DFT results

WMoSe4 in P-6m2, Bi substituting for W, under +2.4% of biaxial strain in the (0001) plane, 1 in 4
functional: DFT (LDA)
calculated energy separation between the highest filled and lowest empty states: 0.000 eV